Computed values

r2SCAN+SOC predicts that TiAg2Al3 (space group Pm) has a density of states within about 0.2 eV of the Fermi level of 0.348 states/eV per atom. HSE12s predicts that orthorhombic SnGe₅C₂ (space group Cmm2) (at 8 GPa) (remark: doubtful: the cell's symmetry or starting geometry may have kept it from a lower structure) has a density of states within about 0.2 eV of the Fermi level of 0.166 states/eV per atom. DFT-HSE06 predicts that TiNb2Pt (space group Ama2) has a density of states within about 0.2 eV of the Fermi level of 0.458 states/eV per atom. mBEEF predicts that tetragonal HfCoGe₂ (space group P4/nmm) (+4.5% biaxial strain in the (110) plane) has a density of states within about 0.2 eV of the Fermi level of 0.435 states/eV per atom.